Crystal	Symmetry	Functional	Result
Sc4RhZn3	P4/mmm, no. 123	DFT (r2SCAN)	mean Bader atomic volume of scandium 11.7 Å^3; mean Bader atomic volume of rhodium 25.4 Å^3; mean Bader atomic volume of zinc 23.9 Å^3
Cs3Cu2Br5	Pnma, no. 62	r2SCAN+rVV10	mean Bader atomic volume of cesium 38.3 Å^3; mean Bader atomic volume of copper 15.1 Å^3; mean Bader atomic volume of bromine 39.6 Å^3